| Formula | Space group | Case | Method | Remark | Energy of substitution [eV] |
|---|---|---|---|---|---|
| HfPdSi | Pnma | As-for-Si substitution (As_{Si}), site fraction 1/8 | PET-OMAD-S (machine-learned potential) | - | 0.3 |
| ordered Sr0.5Ca1.5Zn | P4mm | Cu-for-Zn substitution (Cu_{Zn}) (next to 4 Ca and 4 Sr), site fraction 1/8 | OFR2 | doubtful: it includes the strain energy of another functional's geometry | 0.5 |
| Pb4S5SeSn2 | Pm | As-for-S substitution (As_{S}) (site 1 of 5), site fraction 1/20 | r2SCAN+rVV10 | doubtful: it includes the strain energy of another functional's geometry | 1.5 |
| MgPPt5 | P4/mmm | Se-for-P substitution (Se_{P}), site fraction 1/4 | DFT (r2SCAN) | - | 2.1 |